Simulation summary

selenium at the Σ5 (310)[001] symmetric tilt grain boundary in fcc copper, substituting for Cu 1.6 Å from the boundary plane, one solute atom per 0.81 nm² by r2SCAN (remark: this method missed its lab check) => solute binding energy relative to a substitutional site in bulk Cu, negative if bound -0.44 eV